First-principles data

Within CCSD(T)//PBE0-D3(BJ), the gas-phase reaction Mg(iPr)2 → MgH(iPr) + propene (remark: not checked against measurements) is found to have a reaction enthalpy at 298 K of 72.6 kJ/mol.